Computed values

We ran PBEsol ΔSCF on r²SCAN+rVV10 geometries on a surface Y atom (bonded to 5 O, and to 2 F of the adsorbate; 0.8 Å below the adsorbate-free surface's top heavy atom) beside reacted MoF6 (split into F5Mo (on O and Y) and F (on Y)) on bare bixbyite Y2O3(111) (coverage 0.52 per nm²) (remark: its lab check passed, but had no case like this; other products may be lower; less sure for a transition metal in a compound) and found that its core-level Y 3d5/2 binding-energy shift (relative to the substrate's own line) is 0.40 eV.